Calculated properties

Q: What does vdW-DF-cx give for HgZnI4 (No. 15)?
A: The net spin moment is 0.00 μB per atom.

Task: estimate the r2SCAN meta-GGA result for chalcopyrite CuGaS2 (temperature: 300).
Answer: phonon thermal conductivity κ_ph in the direction where it is highest, from the Boltzmann equation with r2SCAN at 300 K 12.01 W/mK, directionally averaged lattice thermal conductivity κ_l at 300 K for a monoisotopic composition (Peierls–Boltzmann equation, r2SCAN) 11.10 W/mK, Γ_4ph/Γ_total of heat-carrying phonons at 300 K (r2SCAN, BTE) 13 % and mean free path above which phonons carry half of the heat at 300 K (Boltzmann transport, r²SCAN) 215.7 nm

Q: What does r2SCAN meta-GGA give for Sc2V3Si4 (P41212)?
A: The maximum zone-center phonon frequency without the nonanalytic correction is 463 cm⁻¹, the wavenumber of the softest optical phonon is 109 cm⁻¹ and the Sc vibrational wavenumber (in phase with its own images) is 254 cm⁻¹.

Task: estimate the HSE06 hybrid DFT result for Rb2CaSiO4 (I-4).
Answer: calculated direct gap E_g^dir 5.11 eV